Simulation summary

Task: estimate the PET-OMAD-S (machine-learned potential) result for 2H delafossite copper indium oxide (+2.4% [11-20]/[0001] shear strain).
Answer: lowest zone-centre optic mode frequency (negative when imaginary) 36.94 1/cm

Task: estimate the vdW-DF result for Pd3PtGe2V2 in No. 6.
Answer: magnetization M 0.3 μB per atom